DFT results

crystal & symmetry & case & functional & remark & result \\
\hline
dried amorphous SiO2, with strained, exposed Si and 1.4 free OH per nm² & - & N atom (bonded to H, N and C) of intact adsorbed benzotriazole, coverage 0.69 per nm² & r2SCAN on r2SCAN+rVV10 geometries & one small patch, and a learned potential made the glass; the surface is metastable, as it has a lower form; less sure, as electrons probably drifted into a level that the hole pulls down & atoms-in-molecules (AIM) charge on N with the core vacancy present and its charge counted -0.93 e; Bader electrons gained by the adsorbate upon core-hole creation (overestimates the charge transfer) 0.15 \\
additional N atom in a-Ti$_{37}$Al$_{27}$C$_{36}$ & - & in one cell, at the highest saddle of the easiest endless path, with nearby atoms Al 1.84, Ti 2.01, Al 2.08, Ti 2.47 Å away & r2SCAN meta-GGA & a learned potential made the glass & Bader effective charge of N -2.16 e; approximate partial atomic volume of nitrogen 5.0 Å^3; greatest distance moved by a host atom (one of the carbon atoms) 0.32 Å \\
adsorbate-free Mo (110) facet & - & N atom (in C6H16NSi; bonded to 2 C and Si) of reacted SiH3(NiPr2) (split into C6H16NSi (on Mo) and H (on Mo)), coverage 0.89 per nm² & r2SCAN on r2SCAN+rVV10 geometries & other products may be lower & Bader atomic charge q(N) in the electronic ground state -1.55 e; atoms-in-molecules (AIM) charge on N with the core vacancy present and its charge counted -1.35 e; Bader electrons gained by the adsorbate upon core-hole creation (overestimates the charge transfer) 0.66 \\
β-Si$_{3}$N$_{4}$(0001) surface with 6.0 NH$_{2}$ and 6.0 NH groups per nm² & - & surface N atom (bonded to 2 H and Si, and to Al of the adsorbate; donating an H bond to N; level with the adsorbate-free surface's top heavy atom; one of 2 alike) beside the adsorbed product of the step N-AlMeCl* + NH3 → N-AlCl(NH2)* + CH4 (earlier: AlMe2Cl monomer binds at N-H and loses Me as CH4), coverage 0.67 per nm² & r2SCAN on r2SCAN+rVV10 geometries & the product may have lower forms & Bader atomic charge q(N) in the electronic ground state -1.70 e; atoms-in-molecules (AIM) charge on N with the core vacancy present and its charge counted -1.48 e; difference between the highest and lowest initial-state N 1s shifts of like atoms 0.07 eV \\
hexagonal gallium nitride & - & Ga-site Li, charge -2 & r2SCAN meta-GGA & - & N Bader charge averaged over 4 atoms located 2.0 Å from the center of the defect -1.65 e; Ga Bader charge averaged over 9 atoms located 3.1 Å from the center of the defect 1.61 e; Ga Bader charge averaged over 3 atoms located 3.2 Å from the center of the defect 1.61 e \\
MgO(100) (clean surface) & - & N atom (bonded to 3 Si, and to Mg of the surface) of intact adsorbed trisilylamine, coverage 0.71 per nm² & r2SCAN on r2SCAN+rVV10 geometries & at best metastable, as a reacted form is lower & Bader atomic charge q(N) in the electronic ground state -2.30 e; atoms-in-molecules (AIM) charge on N with the core vacancy present and its charge counted -1.74 e; Bader electrons gained by the adsorbate upon core-hole creation (overestimates the charge transfer) 0.16 \\
gaseous bis(1-dimethylamino-2-methyl-2-propoxo)germanium (Ge(dmamp)2) & - & N atom (bonded to 3 C and Ge), isolated molecule & r2SCAN on r2SCAN+rVV10 geometries & - & Bader atomic charge q(N) in the electronic ground state -1.15 e; atoms-in-molecules (AIM) charge on N with the core vacancy present and its charge counted -1.15 e \\
amorphous Al2O3 with 7.2 OH per nm² & - & N atom (in C10H31N5Ta; bonded to H, 2 C and Ta; donating an H bond to O) of reacted Ta(NMe2)5 (turned into C10H31N5Ta (with H from the slab, on O)), coverage 0.45 per nm² & r2SCAN on r2SCAN+rVV10 geometries & one small patch, and a learned potential made the glass; the surface is metastable, as it has a lower form; other products may be lower & Bader atomic charge q(N) in the electronic ground state -1.23 e; atoms-in-molecules (AIM) charge on N with the core vacancy present and its charge counted -1.23 e; Bader electrons gained by the adsorbate upon core-hole creation (overestimates the charge transfer) 0.10 \\
bare RuAl(110) & - & N atom (in C8H24N4Ta; bonded to 2 C and Ta, and to Ru of the surface; one of 2 alike) of reacted Ta(NMe2)5 (split into C8H24N4Ta (on Al and Ru), C2H5N (on Al and Ru) and H (on Ru)), coverage 1.00 per nm² & r2SCAN on r2SCAN+rVV10 geometries & other products may be lower & Bader atomic charge q(N) in the electronic ground state -1.18 e; atoms-in-molecules (AIM) charge on N with the core vacancy present and its charge counted -1.17 e; Bader electrons gained by the adsorbate upon core-hole creation (overestimates the charge transfer) 0.72; difference between the highest and lowest initial-state N 1s shifts of like atoms 0.10 eV \\
TiN(100) (clean surface) & - & N atom (bonded to 2 H and C, and to Ti of the surface) of intact adsorbed BuNH2, coverage 0.86 per nm² & r2SCAN on r2SCAN+rVV10 geometries & - & Bader atomic charge q(N) in the electronic ground state -1.26 e \\
Ru (ruthenium) & P6$_{3}$/mmc & N in an interstitial site at the coherent twin boundary with (10$\bar{1}$1) twin plane & r2SCAN meta-GGA & - & QTAIM charge of N at the energetically most favorable site in the fault -1.06 e; nearest-neighbor distance of N at the most stable fault site 1.908 Å; Bader charge on N in the bulk-like region far from the fault -1.13 e; N nearest-neighbour distance far from the fault plane 1.999 Å; relaxation volume at a bulk-like site far from the fault plane 8.0 Å^3 \\
bare amorphous InGaZnO4 & - & N atom (bonded to 2 C and Ta; one of 3 alike) of intact adsorbed Ta(NMe2)5, coverage 0.86 per nm² & r2SCAN on r2SCAN+rVV10 geometries & one small patch, and a learned potential made the glass; partly dissociated, with a bond stretched by over 18%; at best metastable, as a reacted form is lower; a bond of the surface opens & Bader atomic charge q(N) in the electronic ground state -1.25 e; atoms-in-molecules (AIM) charge on N with the core vacancy present and its charge counted -1.19 e; Bader electrons gained by the adsorbate upon core-hole creation (overestimates the charge transfer) 0.21; difference between the highest and lowest initial-state N 1s shifts of like atoms 0.29 eV \\
adsorbate-free Rh (111) facet & - & N atom (bonded to 2 C and Si, and to Rh of the surface; one of 2 alike) of intact adsorbed SiH(NMe2)3, coverage 1.01 per nm² & r2SCAN on r2SCAN+rVV10 geometries & partly dissociated, with a bond stretched by over 18%; at best metastable, as a reacted form is lower & Bader atomic charge q(N) in the electronic ground state -1.24 e; atoms-in-molecules (AIM) charge on N with the core vacancy present and its charge counted -1.21 e; Bader electrons gained by the adsorbate upon core-hole creation (overestimates the charge transfer) 0.73 \\
additional N atom in a-Ta$_{36}$Si$_{14}$N$_{50}$ & - & in one cell, at the most stable site, with nearby atoms Si 1.72, Ta 2.01, Ta 2.08, Ta 2.21 Å away & r2SCAN meta-GGA & a learned potential made the glass & Bader effective charge of N -1.87 e; approximate partial atomic volume of nitrogen 10.9 Å^3; greatest distance moved by a host atom (one of the silicon atoms) 0.40 Å \\
AlN(10$\bar{1}$0) (clean surface) & - & surface N atom (bonded to H and 3 Al; level with the adsorbate-free surface's top heavy atom) beside reacted acetic acid (split into C2H3O2 (on Al) and H (on N)), coverage 1.08 per nm² & r2SCAN on r2SCAN+rVV10 geometries & other products may be lower & Bader atomic charge q(N) in the electronic ground state -2.02 e; atoms-in-molecules (AIM) charge on N with the core vacancy present and its charge counted -1.59 e \\
p(2×2)-O/Ir(111) (0.25 ML, fcc hollow) & - & N atom (bonded to 3 C, and to Ir of the surface) of intact adsorbed NMe3, coverage 0.98 per nm² & r2SCAN on r2SCAN+rVV10 geometries & - & Bader atomic charge q(N) in the electronic ground state -1.05 e; atoms-in-molecules (AIM) charge on N with the core vacancy present and its charge counted -1.09 e; Bader electrons gained by the adsorbate upon core-hole creation (overestimates the charge transfer) 0.41 \\